Calculated properties

Task: estimate the r²SCAN result for O$_4$Rh$_2$Zn (Fd$\bar{3}$m, No. 227).
Answer: D$_{calc}$ 7.19 g/cm3, energy above the lowest-energy combination of other phases -38 meV atom⁻¹ and atomisation energy per atom 4.51 eV per atom